Computed values

| Formula | Space group | Case | Functional | Remark | Result | experimental value |
|---|---|---|---|---|---|---|
| W2MoS4Se2 | - | Sb substituting for Se (next to 2 Mo and 1 W) in a sheet, 1 in 6 | revTPSS | doubtful | work function Φ 5.7 eV | - |
| TiMoN2 | P-3m1, #164 | - | GGA-PBE | - | formation energy per atom -1.0 eV per atom | - |
| (010)-oriented C54 TiSi2 surface | Fddd, #70 | d_slab = 6.1 Å | DFT-LDA | - | average nearest-neighbor distance 2.487 Å; distance between the top and bottom atomic planes of the slab 5.117 Å; minimum interatomic distance 2.458 Å | - |
| bct Sn | I4/mmm | - | GGA-PBEsol | - | density of states N(E) averaged over approximately EF ± 0.4 eV 0.540 states/eV per atom | - |
| Na2PdC2 | P-3m1 | B substituting for C, 1 in 12 | r²SCAN | - | a-axis lattice constant 4.460 Å; c 5.271 Å; average nearest-neighbor distance at the doped site 1.395 Å; ΔV/V (per-atom volumes) 1.593 % | - |
| TiO2 | P3121 | (10-11) surface, 3.9 Å film | DFT-LDA | doubtful: it includes the strain energy of another functional's geometry | surface energy σ 0.7 J/m^2 | TiO2 (rutile, P42/mnm): mean surface energy = 2.2 J/m² (surface enthalpy) |
| TiTaSi4 | Amm2, #38 | - | DFT-LDA | - | density of states N(E) averaged over approximately EF ± 0.4 eV 0.426 states/eV per atom | - |
| (10-10)-oriented Zn3Si2GeN6 surface | P31m, #157 | d_slab = 14.0 Å | DFT-LDA | - | electron affinity χ 4.9 eV | - |
| Co3NiSi8 | Pm-3m, #221 | neutral v_{Si}, pure-element reservoirs, 24-atom supercell | WC | doubtful: it includes the strain energy of another functional's geometry | defect formation energy 2.6 eV | - |
| Si2CGe | R3m | (11-20) surface, 6.7 Å film | r²SCAN | - | computed VBM–CBM gap 0.0 eV | - |
| (100)-oriented FeNiTlS2 surface | I-4m2, #119 | d_slab = 5.5 Å | GGA-PBEsol | not the ground state | net magnetization 0.1 Bohr magnetons per atom | - |
| Pt4O4SeS3 | P3m1, #156 | freestanding sheet, number of layers: 1 | r2SCAN+rVV10 | doubtful | electron affinity χ 4.3 eV | - |
| zinc blende ZnS | - | P_{S}, 1/16 substitution | SevenNet-0 (machine-learned potential) | - | substitution energy E_sub 1.7 eV | - |
| Na2TaNbO6 | R3, #146 | - | RPBE | doubtful | directional harmonic mean hole mass ⟨1/mh*⟩⁻¹ 3.445 m_0 | - |
| (110)-oriented HfTiN2 surface | P4/mmm, #123 | d_slab = 8.7 Å | r²SCAN | - | work function Φ 2.1 eV | - |
| Mg2SSe | P3m1 | - | HSEsol | - | computed maximum bandgap in the neighbourhood of the Fermi energy 3.531 eV; computed gap between the highest occupied and lowest unoccupied levels 3.531 eV | - |
| FeNiB2 | P2_1/m, #11 | - | DFT-LDA | - | density of states N(E) averaged over approximately EF ± 0.2 eV 0.386 states/eV per atom | - |
| TaN | P-62m, #189 | - | DFT-LDA | - | formation energy per atom -1.8 eV per atom | TaN (phase not stated): formation enthalpy = -58.2 kcal/mol (298 K) |
| SnC3Si20 | P3m1, #156 | - | GFN1-xTB (tight binding) | doubtful: the cell and its end members may not have kept one structure | mixing enthalpy with respect to P3m1 SnSi5 and P3m1 CSi5 -32.08 meV per atom | - |
| (110)-oriented β-LiAg surface | Pm-3m, #221 | d_slab = 11.1 Å | PW91 | doubtful: it includes the strain energy of another functional's geometry | surface energy σ 0.6 J/m^2 | - |
| (11-20)-oriented WRu surface | R-3m, #166 | d_slab = 4.1 Å | GGA-PBE | - | work function Φ 4.1 eV | - |
| (001)-oriented Al2Ge2O7 surface | C2/c, #15 | d_slab = 4.6 Å | GGA-PBEsol | - | average nearest-neighbor distance 1.703 Å; distance between the top and bottom atomic planes of the slab 3.344 Å; minimum interatomic distance 1.682 Å | - |
| (001)-oriented β-TaNO surface | P2_1/c, #14 | d_slab = 10.3 Å | HSE06@PBE | - | electron affinity χ 4.5 eV | - |
| Na3Cu5O4 | Cm, #8 | - | GGA-PBEsol | - | a-axis lattice constant 5.733 Å; lattice constant b 6.047 Å; c 9.541 Å | - |
| Ga2Al2PAs3 | P3m1, #156 | neutral As_{Al} (next to 1 As and 3 P), 32 atoms/cell | GGA-PBE | - | average outward relaxation of the first-neighbor shell around the defect 0.114 Å; greatest distance moved by any host atom 0.128 Å | - |
| HfO2 | Pca21 | (100) surface, 7.9 Å film | r²SCAN | doubtful: it includes the strain energy of another functional's geometry | surface energy σ 1.5 J/m^2 | - |
| (110)-oriented NiAg3 surface | P4/mmm, #123 | d_slab = 4.0 Å | GGA-PBEsol | doubtful | density of states N(E) averaged over approximately EF ± 0.2 eV 1.069 states/eV per atom | - |
| (110)-oriented PtSn4 surface | Ccce, #68 | d_slab = 11.2 Å | r²SCAN | - | average nearest-neighbor distance 2.722 Å; distance between the top and bottom atomic planes of the slab 10.36 Å; minimum interatomic distance 2.691 Å | - |
| (110)-oriented face-centered cubic Ru surface | - | d_slab = 9.4 Å | EAM (force field) | - | surface energy σ 2.9 J/m^2 | - |
| NbMoS4 | Cm, #8 | freestanding sheet, 3 monolayers | r2SCAN+rVV10 | - | density of states N(E) averaged over approximately EF ± 0.2 eV 0.477 states/eV per atom | - |
| ScSiGeNbTe8 | Cm, #8 | - | GGA-PBEsol | - | mean atomic volume 27 Å³/atom | - |
| TaWN2 | P-6m2, #187 | - | GGA-PBEsol | - | density of states N(E) averaged over approximately EF ± 0.4 eV 0.387 states/eV per atom | - |